Simulation summary

O/h-BN (one atom on a free-standing monolayer with a single B vacancy) was studied in RPBE-D3(0) on r²SCAN+rVV10 geometries (remark: r2SCAN+rVV10 missed the one such barrier measured; a lower path may be missing; partly strain, at r2SCAN+rVV10's lattice constant), where its transition-state energy E_TS for penetration (isolated-atom reference) equals -4.67 eV, its energy relative to ½ O2 (at the transition state for passing through) equals -1.79 eV and its energy relative to an adatom on the pristine sheet (at the transition state for passing through) equals -3.06 eV.

Within r²SCAN on r²SCAN+rVV10 geometries, intact adsorbed NH3 on bare amorphous InGaZnO4 substrate (coverage 0.86 × 10¹⁴ cm⁻²) (remark: one small patch, and a learned potential made the glass) is found to have a ΔE_vac (adsorbate-covered minus adsorbate-free surface) of -0.87 eV.

Interstitial Cl in wurtzite CdSe in P63mc was studied in DD-RSH-CAM (remark: the guest may have taken a host atom's site), where its r_min(Cl–Cd), charge state q = +2 equals 2.67 Å and its r_min(Cl–Cd), charge state q = +1 equals 2.62 Å.

Within LAK on r²SCAN geometries, an O atom (bonded to 2 In and 2 Ga at 1.94 to 2.34 Å) in amorphous indium-gallium oxide (1:1 In:Ga) (pristine, quenched model 2) (remark: such values missed their lab check; a learned potential made the glass) is found to have a ¹⁷O quadrupolar coupling constant C_Q of 2.03 MHz.

Ti at the fcc Cu Σ5 (210)[001] symmetric tilt GB (solute concentration at the boundary of 1 atom/0.86 nm²) was studied in DFT (r2SCAN) (remark: only its sign was checked against measurements), where its Rice-Wang strengthening energy per solute atom (positive = strengthening, negative = embrittling), solute in its most stable site on either fracture surface equals 0.08 eV and its work of separation with solute minus that without, per area (solute at the most stable site of either fracture surface) equals 0.01 J/m².

Vacancy-mediated migration of zinc in nickel monoaluminide in Pm-3m (replacing nickel, with a nickel-site vacancy as its partner) was studied in optB86b-vdW on r²SCAN geometries (remark: not checked against measurements), where its solute–vacancy binding energy (positive = attractive) equals 0.06 eV.

Within ωB97M-V//ωB97X-D3(BJ), the gas-phase ion-pair formation e⁻ + AlHMeCl → AlHMe⁺ + Cl⁻ + e⁻ (remark: not checked against measurements) is found to have a thermochemical onset at 0 K of 8.16 eV.

Within rev-vdW-DF2//r²SCAN+rVV10, the reaction Hf(Me2amd)2* + H(Me2amd)(g) → Hf(Me2amd)3* + H* (on O) (Me2amd = N,N'-dimethylacetamidinate) at a top Hf atom (originally bonded to 5 O) on adsorbate-free amorphous HfO2 (in-plane supercell area: 1.19 nm2) (remark: not checked against measurements; a state may be metastable; crowded by its periodic images; one patch of a glass that a learned potential made; the last uptake includes an O atom's return to its site) is found to have a ΔE of ligand uptake of -0.98 eV.

Within B2GP-PLYP-D3(BJ)//ωB97X-D3(BJ), gaseous AsH2Cl (name: chloroarsine) is found to have a vertical ionization potential of 10.25 eV.

TaCl4 adsorbed on Al-terminated Al3Ta(110) was studied in detailed balance with unit sticking on RPBE//rev-vdW-DF2 (remark: the same calculation in rev-vdW-DF2 missed its lab check on binding energies; the program warned about an electronic state), where its lg(k_des/s⁻¹) at T = 200 °C equals -1.2, its lg(k_des/s⁻¹) at T = 300 °C equals 2.1 and its lg(k_des/s⁻¹) at T = 400 °C equals 4.4.

Within LAK on r²SCAN geometries, an O atom (bonded to 1 In and 3 Zn; 3.96 Å from the defect) at interstitial H (charge +1; as a hydroxyl; nearest metals Zn at 2.4 Å, In at 2.5 Å, Ga at 2.5 Å, Ga at 2.5 Å and Zn at 2.6 Å) in amorphous InGaZnO_x (In/Ga/Zn molar ratio 2/1/2) (remark: such values missed their lab check; a learned potential made the glass) is found to have a ¹⁷O quadrupolar coupling constant C_Q of 1.49 MHz.

W(CO)5 + HCl → WHCl(CO)5 (gas phase, oxidative addition) was studied in transition-state theory with Eckart tunneling on PW6B95-D3(BJ)//ωB97X-D3(BJ) (remark: the same calculation in ωB97M-V missed its lab check on rates; overstated, as the saddle lies below the reactants; may be far slower at low pressure), where its log10(k_∞/cm³ molecule⁻¹ s⁻¹) at 100 °C equals -10.3, its log10(k_∞/cm³ molecule⁻¹ s⁻¹) at 200 °C equals -10.8, its log10(k_∞/cm³ molecule⁻¹ s⁻¹) at 300 °C equals -11.0 and its log10(k_∞/cm³ molecule⁻¹ s⁻¹) at 400 °C equals -11.2.

Within rev-vdW-DF2, Zr substituting for Hf in free-standing monolayer 1T-HfS2 (remark: such values missed their lab check) is found to have a (2+/0) level relative to the valence band maximum of -0.78 eV, a (2+/0) level's depth below the conduction band minimum of 2.00 eV and a vacuum-aligned ε(+2/0) of -7.30 eV.

Within DFT (r2SCAN), a Zn atom (bonded to 6 O; to 4 O without the defect; 2.42 Å from the defect) at interstitial H (charge +1; as a hydroxyl; nearest metals Zn at 2.4 Å, In at 2.5 Å, Ga at 2.6 Å, Ga at 2.9 Å and In at 2.9 Å) in amorphous In-Ga-Zn oxide (In:Ga:Zn = 3:1:2) (remark: such values missed their lab check; a learned potential made the glass; includes a lasting rearrangement of the glass; the sign means little, as η is near 1) is found to have a QCC C_Q for Zn-67 of -18.1 MHz and an asymmetry parameter of the nuclear quadrupole interaction of 0.98.

Within DD-RSH-CAM, cadmium replacing germanium in GeSi3 in P-4m2 (alloy with ordered site occupancies) is found to have a r_min(Cd–Si), charge state q = 0 of 2.49 Å, an off-center distance of the Cd dopant, charge state 0 of 0.08 Å, a r_min(Cd–Si), charge state q = -1 of 2.49 Å, an off-center distance of the Cd dopant, charge state -1 of 0.04 Å, a r_min(Cd–Si), charge state q = -2 of 2.49 Å and an off-center distance of the Cd dopant, charge state -2 of 0.01 Å.

Within DFT (r2SCAN), a hydrogen–nitrogen defect pair (H_i–N_O) in rutile tin dioxide (charge 0, atom: Sn with 5 O at 2.06 to 2.08 Å and 1 N at 2.12 Å, 2.1 Å from the defect) is found to have a Sn Bader charge q (ground state) of 2.52 e and a change in Sn Bader charge relative to the perfect crystal of -0.06 e.